Calculated properties

strontium magnesium tetrafluoride (space group Cmc21)
functional: r²SCAN
calculated band gap: 7.75 eV

In2TeSe4 (space group C2/m)
functional: HSE06
calculated band gap: 1.34 eV

LaAgOTe (space group P4/nmm)
functional: HSE06
calculated band gap: 2.40 eV

SrGa2As2 (space group P2/m)
functional: HSE06 with spin-orbit coupling
calculated band gap: 0.86 eV